Computed values

| formula | symmetry | case | functional | remark | substitution energy E$_{sub}$ [eV] |
|---|---|---|---|---|---|
| Ba2ScRuO6 | Fm-3m | La substituting for Ba, 1 in 6 | r2SCAN meta-GGA | not the ground state; doubtful: it includes the strain energy of another functional's geometry | -1.78 |
| Cu$_3$AsS$_4$ | I-42m | cadmium at the arsenic position, sublattice concentration 1/4 | r²SCAN+SOC | doubtful: it includes the strain energy of another functional's geometry | -0.41 |